When Pb2Hg3S4Se (R3m, no. 160) is calculated with PET-MAD-S 1.6 (machine-learned potential), the enthalpy of formation is -0.3 eV/atom. When Cu2CdSiS4 (I-42m) is calculated with DFT (PBEsol), the enthalpy of formation is -0.6 eV/atom.